compound	symmetry	system	method	refractive index at 633 nm, if that lies below the direct gap	birefringence at 633 nm, if that lies below the direct gap
LiGaWMo2O8	Cmc21	gap: HSE06, wavelength: 633, thickness: 500	r2SCAN with independent particles and HSE06's gap, at 633 nm	2.76	0.827